First-principles data

Task: estimate the transition-state theory on optB88-vdW//r2SCAN+rVV10 result for the reaction N-H* + MoO2Cl2 → N-MoO2Cl* + HCl at a full inhibitor layer of trichloro(propyl)silane (bound by Si(nPr)Cl3 + H* → SiC3H7Cl2* + HCl; 2.6 per nm²), less one molecule per cell, on a-Si3N4 slab terminated by NH2 (4.3 nm⁻²) and NH (4.3 nm⁻²) (1.16 nm² supercell, gas pressure 10 Pa) (remark: not checked against measurements; from a constrained structure, not a true saddle; its edge-sharing tetrahedra may be unusually reactive; one patch of a glass that a learned potential made; the slab has a lower form; with estimated vibrations).
Answer: Arrhenius parameter Ea for the rate constant from the adsorbed state at 400 °C 1.08 eV, log10 of the surface reaction rate constant relative to the adsorbed state, k in s⁻¹, T = 400 °C 4.2 and log10 γ (γ = reaction probability per collision) at 400 °C -8.0